Calculated properties

At the PET-MAD-S 1.6 (machine-learned potential) level, rhombohedral ordered In0.75Al0.25As (space group R3m, no. 160) (remark: without LO-TO splitting) shows a highest zone-center phonon frequency of 363 cm-1. At the r2SCAN level, rhombohedral Ta2Ni3Ir (space group R-3m, no. 166) (in the Ta2CoNi3 lattice) (remark: without LO-TO splitting) shows a highest zone-center phonon frequency of 437 cm-1. According to r2SCAN, monoclinic MgCd2Zn4O7 (space group Cm, no. 8) (biaxial ε∥ = +0.5%, (001) plane) (remark: without LO-TO splitting) has a highest zone-center phonon frequency of 557 cm-1. At the PBEsol level, hexagonal CrAs2 (space group P6_3/mmc, no. 194) (remark: without LO-TO splitting) shows a highest zone-center phonon frequency of 405 cm-1. At the r2SCAN level, tetragonal ordered Mo0.5W1.5Nb (space group P4/mmm, no. 123) (remark: without LO-TO splitting) shows a highest zone-center phonon frequency of 263 cm-1. According to r2SCAN, rhombohedral ordered In0.875Al0.125P (space group R3m, no. 160) (remark: without LO-TO splitting) has a highest zone-center phonon frequency of 442 cm-1. At the r2SCAN level, tetragonal PdIn2 (space group I4/mcm, no. 140) (biaxial ε∥ = +0.8%, (100) plane) (remark: without LO-TO splitting) shows a highest zone-center phonon frequency of 191 cm-1. According to r2SCAN, orthorhombic LiSb3O4Cl2 (space group Amm2, no. 38) (biaxial ε∥ = +1%, (100) plane) (remark: without LO-TO splitting) has a highest zone-center phonon frequency of 575 cm-1.